Relaxed structures from a DFT study of the etch step *Al + *OH + HI(g) → *Al-I + H2O(g) (HI turning OH into H2O) on AlN(0001), with OH on three in four of the top Al atoms and H2O on the rest

They can include metastable forms, forms that only their symmetry keeps from distorting, and reference structures, such as a clean host or a free molecule. Many lattices were held, and may come from another functional. Learned potentials proposed many of the starting structures, and made any amorphous part.

A slab (48 Al, 23 H, 1 I, 48 N and 11 O atoms), relaxed in r2SCAN+rVV10 with the first 57 atoms held:
131
Lattice="10.7517 0 0 -5.3759 9.3113 0 0 0 27.5" pbc="T T F"
H 1.787 0.009 6
H -0.886 1.552 6
H 1.787 3.095 6.001
H 7.163 3.113 6
H 4.49 4.656 6.001
H 1.787 6.216 6.001
H 7.163 6.198 6.001
H -0.886 7.76 6.001
H 1.787 9.302 6.001
N 7.169 0.002 7.023
N 4.48 1.552 7.023
N 9.854 1.552 7.022
N 1.793 3.105 7.023
N 7.169 3.102 7.023
N -0.896 4.656 7.023
N 4.478 4.656 7.023
N -3.583 6.209 7.023
N 1.793 6.206 7.023
N -0.898 7.76 7.023
N 4.48 7.759 7.023
N -3.583 9.31 7.023
Al 3.62 0.064 7.588
Al 0.896 1.552 7.617
Al 6.199 1.552 7.587
Al 3.621 3.04 7.587
Al -1.755 3.167 7.588
Al 0.823 4.656 7.587
Al 6.272 4.655 7.617
Al -1.755 6.144 7.587
Al 3.62 6.271 7.587
Al 0.896 7.76 7.617
Al 6.199 7.759 7.587
Al 3.621 9.248 7.588
N 3.584 0 9.482
N 8.96 0 9.482
N 0.896 1.552 9.482
N 6.272 1.552 9.482
N -1.792 3.104 9.482
N 3.584 3.104 9.482
N 0.896 4.656 9.482
N 6.272 4.656 9.482
N -1.792 6.207 9.482
N 3.584 6.207 9.482
N -4.48 7.759 9.482
N 0.896 7.759 9.482
Al 1.792 0 10.071
Al 7.168 0 10.071
Al -0.896 1.552 10.071
Al 4.48 1.552 10.071
Al 1.792 3.104 10.071
Al 7.168 3.104 10.071
Al -0.896 4.656 10.071
Al 4.48 4.656 10.071
Al -3.584 6.207 10.071
Al 1.792 6.207 10.071
Al -0.896 7.759 10.071
Al 4.48 7.759 10.071
N 1.787 0.01 11.947
N 9.848 1.562 11.945
N 4.485 4.655 11.943
N 4.487 7.755 11.936
N 1.791 9.301 11.944
N 4.481 1.55 11.953
N 1.79 3.107 11.955
N 7.168 3.108 11.951
N -0.888 4.66 11.974
N -3.575 6.196 11.951
N 1.789 6.205 11.955
N -0.902 7.76 11.958
Al 6.279 1.549 12.547
Al -4.474 7.75 12.544
Al 3.594 9.304 12.54
Al 3.576 0.003 12.563
Al 0.882 1.561 12.56
Al -1.797 3.112 12.582
Al 3.587 3.109 12.561
Al 0.904 4.657 12.599
Al 6.268 4.655 12.58
Al -1.791 6.208 12.592
Al 3.59 6.208 12.561
Al 0.891 7.753 12.565
N 6.282 1.53 14.424
N 0.856 1.558 14.427
N 3.595 3.098 14.436
N 3.6 6.213 14.426
N -4.457 7.749 14.406
N 0.885 7.759 14.437
N 3.595 9.292 14.404
N 3.557 0.017 14.459
N 8.945 3.124 14.48
N 6.261 4.65 14.452
N 0.922 4.654 14.516
N -1.784 6.216 14.5
Al 1.754 0.001 14.982
Al 4.486 1.557 14.998
Al 4.505 7.756 15.048
Al 1.812 9.295 14.977
Al 9.819 1.539 15.055
Al 1.809 3.06 15.076
Al 7.137 3.097 15.077
Al -0.886 4.66 15.081
Al 4.468 4.659 15.076
Al 1.826 6.241 15.073
Al 7.15 6.198 15.079
Al -0.895 7.788 15.077
O 1.513 0.074 16.802
O 9.563 1.328 16.776
O 4.696 1.384 16.818
O 1.902 2.641 16.776
O 6.824 2.855 16.79
O 4.211 4.637 16.806
O 6.913 6.128 16.81
O 1.927 6.597 16.797
O 4.733 7.887 16.793
O -0.86 8.119 16.805
O 2.028 9.162 16.799
H 8.261 0.34 17.037
H 2.097 8.16 17.011
H -4.77 8.97 17.011
H 4.714 0.395 17.055
H 1.562 1.05 17.065
H 5.543 1.873 17.078
H 5.287 7.149 17.107
H 2.629 6.097 17.242
H 2.584 3.095 17.289
H -1.126 2.099 17.354
H 7.169 3.498 17.42
H 4.987 4.801 17.351
H -3.125 6.385 17.403
H -0.375 7.513 17.378
I -0.871 4.661 17.71

A slab (48 Al, 23 H, 1 I, 48 N and 11 O atoms), relaxed in r2SCAN+rVV10 with the first 57 atoms held:
131
Lattice="10.7517 0 0 -5.3759 9.3113 0 0 0 27.5" pbc="T T F"
H 1.787 0.009 6
H -0.886 1.552 6
H 1.787 3.095 6.001
H 7.163 3.113 6
H 4.49 4.656 6.001
H 1.787 6.216 6.001
H 7.163 6.198 6.001
H -0.886 7.76 6.001
H 1.787 9.302 6.001
N 7.169 0.002 7.023
N 4.48 1.552 7.023
N 9.854 1.552 7.022
N 1.793 3.105 7.023
N 7.169 3.102 7.023
N -0.896 4.656 7.023
N 4.478 4.656 7.023
N -3.583 6.209 7.023
N 1.793 6.206 7.023
N -0.898 7.76 7.023
N 4.48 7.759 7.023
N -3.583 9.31 7.023
Al 3.62 0.064 7.588
Al 0.896 1.552 7.617
Al 6.199 1.552 7.587
Al 3.621 3.04 7.587
Al -1.755 3.167 7.588
Al 0.823 4.656 7.587
Al 6.272 4.655 7.617
Al -1.755 6.144 7.587
Al 3.62 6.271 7.587
Al 0.896 7.76 7.617
Al 6.199 7.759 7.587
Al 3.621 9.248 7.588
N 3.584 0 9.482
N 8.96 0 9.482
N 0.896 1.552 9.482
N 6.272 1.552 9.482
N -1.792 3.104 9.482
N 3.584 3.104 9.482
N 0.896 4.656 9.482
N 6.272 4.656 9.482
N -1.792 6.207 9.482
N 3.584 6.207 9.482
N -4.48 7.759 9.482
N 0.896 7.759 9.482
Al 1.792 0 10.071
Al 7.168 0 10.071
Al -0.896 1.552 10.071
Al 4.48 1.552 10.071
Al 1.792 3.104 10.071
Al 7.168 3.104 10.071
Al -0.896 4.656 10.071
Al 4.48 4.656 10.071
Al -3.584 6.207 10.071
Al 1.792 6.207 10.071
Al -0.896 7.759 10.071
Al 4.48 7.759 10.071
N 1.783 0.012 11.946
N 4.48 1.55 11.943
N -0.898 1.559 11.949
N 4.49 4.655 11.945
N -0.902 7.754 11.949
N 4.488 7.753 11.937
N 1.79 9.301 11.939
N 1.785 3.107 11.963
N 7.173 3.113 11.953
N -0.892 4.656 11.975
N -3.58 6.203 11.958
N 1.79 6.205 11.953
Al 6.28 1.553 12.53
Al 3.589 3.107 12.543
Al -1.801 9.308 12.549
Al 3.593 9.301 12.537
Al 0.883 1.553 12.578
Al -1.792 3.104 12.592
Al 0.899 4.663 12.592
Al 6.273 4.66 12.589
Al -1.794 6.207 12.593
Al 3.591 6.208 12.561
Al -4.476 7.761 12.567
Al 0.887 7.754 12.558
N 3.571 0.009 14.422
N 6.281 1.541 14.399
N 3.594 3.092 14.419
N 3.597 6.202 14.426
N -4.464 7.777 14.432
N 0.878 7.761 14.428
N 3.585 9.29 14.391
N 0.869 1.565 14.463
N 8.954 3.105 14.496
N 0.915 4.666 14.515
N 6.27 4.656 14.475
N -1.787 6.211 14.496
Al 4.492 1.541 14.957
Al 1.808 3.087 15.007
Al 1.804 9.302 14.952
Al 1.784 0.012 15.061
Al 9.825 1.517 15.087
Al 7.148 3.091 15.078
Al -0.896 4.657 15.091
Al 4.47 4.656 15.065
Al 7.149 6.23 15.097
Al 1.824 6.253 15.073
Al -0.903 7.789 15.067
Al 4.495 7.757 15.066
O 1.835 0.338 16.798
O 9.599 1.337 16.818
O 4.716 1.419 16.788
O 6.874 2.832 16.792
O 2.049 2.879 16.816
O 4.155 4.467 16.788
O 6.96 6.399 16.821
O 1.891 6.628 16.793
O 4.554 7.789 16.804
O -0.897 8.154 16.796
O 1.977 9.191 16.779
H 4.732 0.432 17.029
H 8.21 0.358 17.02
H 2.038 1.877 17.044
H 5.588 1.887 17.034
H 2.036 8.186 16.988
H 2.889 3.338 17.105
H 5.38 7.411 17.147
H 10.188 0.675 17.21
H 2.663 6.255 17.242
H -3.056 9.005 17.329
H 7.563 3.023 17.439
H 4.802 4.817 17.408
H -3.158 5.97 17.408
H -0.503 7.506 17.393
I -0.906 4.676 17.701

A slab (48 Al, 23 H, 1 I, 48 N and 11 O atoms), relaxed in r2SCAN+rVV10 with the first 57 atoms held:
131
Lattice="10.7517 0 0 -5.3759 9.3113 0 0 0 27.5" pbc="T T F"
H 1.787 0.009 6
H -0.886 1.552 6
H 1.787 3.095 6.001
H 7.163 3.113 6
H 4.49 4.656 6.001
H 1.787 6.216 6.001
H 7.163 6.198 6.001
H -0.886 7.76 6.001
H 1.787 9.302 6.001
N 7.169 0.002 7.023
N 4.48 1.552 7.023
N 9.854 1.552 7.022
N 1.793 3.105 7.023
N 7.169 3.102 7.023
N -0.896 4.656 7.023
N 4.478 4.656 7.023
N -3.583 6.209 7.023
N 1.793 6.206 7.023
N -0.898 7.76 7.023
N 4.48 7.759 7.023
N -3.583 9.31 7.023
Al 3.62 0.064 7.588
Al 0.896 1.552 7.617
Al 6.199 1.552 7.587
Al 3.621 3.04 7.587
Al -1.755 3.167 7.588
Al 0.823 4.656 7.587
Al 6.272 4.655 7.617
Al -1.755 6.144 7.587
Al 3.62 6.271 7.587
Al 0.896 7.76 7.617
Al 6.199 7.759 7.587
Al 3.621 9.248 7.588
N 3.584 0 9.482
N 8.96 0 9.482
N 0.896 1.552 9.482
N 6.272 1.552 9.482
N -1.792 3.104 9.482
N 3.584 3.104 9.482
N 0.896 4.656 9.482
N 6.272 4.656 9.482
N -1.792 6.207 9.482
N 3.584 6.207 9.482
N -4.48 7.759 9.482
N 0.896 7.759 9.482
Al 1.792 0 10.071
Al 7.168 0 10.071
Al -0.896 1.552 10.071
Al 4.48 1.552 10.071
Al 1.792 3.104 10.071
Al 7.168 3.104 10.071
Al -0.896 4.656 10.071
Al 4.48 4.656 10.071
Al -3.584 6.207 10.071
Al 1.792 6.207 10.071
Al -0.896 7.759 10.071
Al 4.48 7.759 10.071
N 1.781 0.011 11.941
N 4.484 1.553 11.947
N 9.845 1.559 11.946
N 4.486 4.654 11.949
N -3.576 6.197 11.946
N 4.482 7.754 11.937
N 1.795 3.108 11.957
N 7.167 3.109 11.953
N -0.884 4.652 11.967
N 1.787 6.21 11.961
N -0.898 7.759 11.957
N 1.787 9.303 11.951
Al 3.575 0.011 12.541
Al 6.273 7.752 12.537
Al 3.589 9.303 12.547
Al 0.88 1.564 12.555
Al 6.277 1.554 12.563
Al 3.593 3.104 12.575
Al 8.953 3.109 12.582
Al 0.907 4.655 12.598
Al 6.271 4.656 12.585
Al -1.789 6.198 12.569
Al 3.589 6.206 12.566
Al 0.892 7.758 12.577
N 3.548 0.012 14.418
N 6.285 1.542 14.44
N 0.855 1.562 14.421
N 3.594 6.212 14.432
N -4.465 7.753 14.397
N 3.587 9.289 14.412
N 3.607 3.091 14.454
N 8.947 3.119 14.478
N 0.927 4.654 14.515
N 6.274 4.666 14.462
N -1.774 6.196 14.462
N 0.868 7.768 14.472
Al 1.751 0.006 14.957
Al 7.184 0 15.006
Al -0.928 7.775 14.997
Al 4.489 1.532 15.056
Al 9.82 1.537 15.054
Al 1.817 3.059 15.079
Al 7.142 3.105 15.099
Al -0.879 4.649 15.071
Al 4.477 4.666 15.077
Al -3.587 6.219 15.066
Al 1.824 6.235 15.088
Al 4.501 7.753 15.052
O 1.528 0.048 16.782
O 4.579 1.163 16.783
O 9.554 1.323 16.772
O 1.845 2.63 16.779
O 6.829 3.034 16.82
O 4.328 4.766 16.817
O -3.51 6.489 16.798
O 1.961 6.572 16.808
O 4.73 7.888 16.797
O -1.131 7.972 16.814
O 2.011 9.12 16.822
H 2.063 8.105 17.021
H -4.725 8.879 17.005
H -1.052 8.987 17.023
H 8.243 0.269 17.08
H 1.538 1.021 17.054
H -1.993 7.585 17.115
H 5.345 1.564 17.222
H 5.067 7.067 17.182
H 2.501 3.06 17.34
H 5.017 4.282 17.292
H -3.213 5.753 17.347
H 2.674 6.091 17.255
H -0.993 2.055 17.369
H 7.552 3.176 17.441
I -0.835 4.613 17.708
